Formula, Space group, Theory, Unscreened plasma energy of free electrons [eV], Lowest plasmon [eV], Sunlight absorbed by an opaque piece [%], Daylight through a 10 nm film [%], Mean interband ε2 from 800 to 2500 nm
Ba2PdInO6, Fm-3m, DFT-r2SCAN, 1.33, 23.60, 75, 55, 1.9